crystal & space group & case & theory & result \\
\hline
PdPtGeSi & Pm & 1 + 1 superlattice & GGA-PBE & avg. distance from Pd to its 10 NNs 2.730 Å; avg. distance from Pt to its 10 NNs 2.732 Å \\
PdPtSi$_2$ & Pmn2$_1$ & 2 + 2 superlattice & GGA-PBEsol & avg. distance from Pd to its 10 NNs 2.651 Å \\
ordered PdSi$_{0.25}$Ge$_{0.75}$ & Pm & - & r²SCAN & avg. distance from Pd to its 10 NNs 2.723 Å \\